Simulation summary

A15 Mo₃Si was studied in HISS, where its computed VBM–CBM gap equals 0.0 eV. As measured, Mo3Si (Pm-3n) has a band gap of 0 eV (a metal, no gap).
InNi₂U₂ [P4/mbm] was studied in GGA-PBEsol, where its formation enthalpy equals 0.0 eV per atom.
MgPdCs₂Br₆ [I4/mmm] was studied in PET-MAD-S 1.6 (machine-learned potential), where its V/N equals 32 A^3/atom.
Within GGA-PBEsol, ordered In₀.₆Ga₀.₄As₀.₄Sb₀.₆ [R3m] is found to have a formation enthalpy of -0.1 eV per atom.
HgSrS₂O₈ [R3̄] was studied in r²SCAN, where its modulus of rigidity (Hill average) equals 21.21 GPa, its isotropic Young's modulus in the Voigt–Reuss–Hill (VRH) scheme equals 57.32 GPa, its elastic constant C11 equals 106.9 GPa, its elastic constant C12 equals 57.20 GPa and its elastic constant C13 equals 48.73 GPa.
Within SevenNet-l3i5 (machine-learned potential), W₆Ti₇ [R3̄m] is found to have an elastic constant C44 of 16.29 GPa, a Poisson's ratio (Hill) of 0.408, a longitudinal sound speed in the polycrystalline material of 4.435 km/s, a vt (polycrystal) of 1.744 km/s and an elastic Debye temperature θD of 226.8 K.
AgHfNbC [P2/m] was studied in GGA-PBEsol, where its formation enthalpy equals -0.4 eV per atom.
Ru₃Mo₂ [P3m1] (at 12 gigapascals) was studied in r²SCAN, where its DOS near EF (about ±0.2 eV) equals 0.841 states/eV per atom.
Within AM05, H₆VO₃F₃ [R3m] (remark: doubtful: it includes the strain energy of another functional's geometry) is found to have a formation enthalpy of -1.6 eV per atom.
InNbO4 [P2/c] (+2% biaxial strain in the (001) plane, other dimensions held) was studied in GGA-PBEsol (remark: doubtful: two programs disagree under PBEsol), where its strain energy Es equals 10.51 meV atom⁻¹.
TaWS2Te2 [P3m1] (-1.2% biaxial strain in the (0001) plane) was studied in HSE06+D3(BJ) (remark: doubtful: the average over energy may be far from the value at the Fermi level itself, and can even change the other way), where its DOS near EF (about ±0.4 eV) equals 0.397 states/eV per atom.
Al₅Ru₂Co₂Rh [P4/mmm] was studied in GGA-PBEsol, where its formation enthalpy equals -0.7 eV per atom.
ordered Ga₀.₅Al₁.₅NP [P3m1] ((112̄0) in-plane biaxial strain of +1.5%, no out-of-plane cell relaxation) was studied in HSE, where its computed VBM–CBM gap equals 0.0 eV.
Al₃PdRh₂Hf₃ [P6̄2m] (-2% isotropic strain within the (0001) plane) was studied in LAK, where its DOS near EF (about ±0.2 eV) equals 0.420 states/eV per atom.
Within optB88-vdW, BiLuO₃ [R3c] (remark: doubtful) is found to have a harmonic mean of the directional hole effective masses of 2.204 m_0.
Within EAM (force field), ZrTa2Fe3 [P4/mmm] (+2.4% biaxial strain in the (001) plane, other dimensions held) is found to have a strain energy Es of 17.28 meV atom⁻¹ and a mean biaxial stress (tension positive) of 7.740 GPa.